Simulation summary

| Formula | Space group | System | Method | Remark | Surface energy per unit area [J/m2] |
|---|---|---|---|---|---|
| SnZrO₄(001) slab | C2/c, monoclinic | film thickness 7.6 Å | HISS | doubtful: it includes the strain energy of another functional's geometry | 1.34 |